First-principles data

| formula | case | method | shortest bond length from Co to the ligand's alcohol OH [Å] | longest bond length from Co to the ligand's alcohol OH [Å] | Co–N(amine) distance [Å] | shortest cobalt–water bond length [Å] | longest Co–water bond distance [Å] |
|---|---|---|---|---|---|---|---|
| aqueous [Co(C2H7NO)2(H2O)2]³⁺ | octahedral, singlet, ligand bound by 2 alcohol OH and 2 amine N, protonated at coordinated alcohol O ×2; ligand, in any protonation state: ethanolamine | B3LYP-D4/C-PCM with no outer waters | 1.920 | 1.952 | 1.928 | 1.927 | 1.967 |